At the r²SCAN level, the (100) surface of PbAl2O4 (space group Ama2) (ending in half a plane of PbO over AlO) shows an energy of occupied surface states above the valence band maximum of 0.68 eV and a scalar surface stress ½ Tr f (positive if tensile) of -0.2 N/m.